We ran rVV10 on C₁₀H₁₆N₂Se₂ (P1̄) (at 1 gigapascals) and found that its volume per atom is 9.8 Å³ per atom.
When HfO2 (Pca21) (-2.25% uniaxial strain along [001]) is calculated with r2SCAN, the hole conductivity effective mass (directional harmonic mean) is 1.973 mₑ, the E_strain is 6.220 meV per atom and the σ (uniaxial, tension positive) is -7.843 GPa.
We ran r2SCAN on Cd2STe (R3m) (R3m order with 50% unlike pairs) and found that its volume per atom is 30.1 Å³ per atom.
When MgYAu2 (P4/mmm) is calculated with PET-OMAD-S (machine-learned potential) (remark: without LO-TO splitting), the top zone-centre optical mode is 240 cm-1.
When LaNiO₆Br (P312) (magnetic ordering: 120° spiral) is calculated with revPBE0, the maximum local spin moment is 1.687 μ_B.
When SrHOF (P6₃mc) (shear strain of +4.5% between the [11̄00] and [112̄0] directions) is calculated with revM06, the calculated direct gap E_g,dir is 8.209 eV.
We ran TASK on RhSbSe4 (C2/m) and found that its calculated direct gap E_g,dir is 0.630 eV.
We ran MACE-MPA-0 (machine-learned potential) on Co2PdPtNi8 (C2/m) and found that its volume per atom is 11.8 Å³ per atom.
We ran PBEsol+D3(BJ) on CH₆BF₄N₃ (R3m) (at 4 gigapascals) and found that its hole conductivity effective mass (directional harmonic mean) is 2.811 mₑ.
We ran vdW-DF3-opt2 on arsenic selenide (P3̄m1) and found that its G_H is 19.12 GPa, its Hill-averaged Young's modulus is 49.46 GPa, its elastic modulus C11 is 102.2 GPa, its elastic modulus C12 is 30.06 GPa and its elastic modulus C13 is 18.60 GPa. As measured, As2Se3 (amorphous) has a shear modulus of 8 GPa. As measured, As2Se3 (amorphous, glass) has a Young's modulus of 18.3 GPa.
We ran SevenNet-0 (machine-learned potential) on CdBe7S5Se3 (P3m1) and found that its G_H is 34.30 GPa, its Hill-averaged Young's modulus is 88.73 GPa, its elastic modulus C11 is 115.7 GPa, its elastic modulus C12 is 45.82 GPa, its elastic modulus C13 is 43.54 GPa and its elastic modulus C33 is 150.8 GPa.
We ran r2SCAN on Ta₃CrAl₂C₂ (P3m1) ((0001) biaxial strain, ε = +3%) and found that its density of states within about 0.2 eV of the Fermi energy is 0.403 states/eV per atom, its E_strain is 26.11 meV per atom and its average in-plane stress (σ_xx + σ_yy)/2 (tensile > 0) is 9.462 GPa.
When Ba₃La₃InO₉ (R3) is calculated with SCAN+rVV10 (remark: doubtful), the hole conductivity effective mass (directional harmonic mean) is 2.283 mₑ.
When C4H8N3O4P (P1) (at 4.5 GPa) is calculated with LDA (remark: doubtful), the electron effective mass is 1.99 mₑ.
We ran r²SCAN+SOC on RhAl5 (P-3m1) and found that its density of states within about 0.2 eV of the Fermi energy is 0.437 states/eV per atom.
We ran PET-OMat-S (machine-learned potential) on C15 LaOs2 (Fd-3m) and found that its E_f is -0.04 eV atom⁻¹.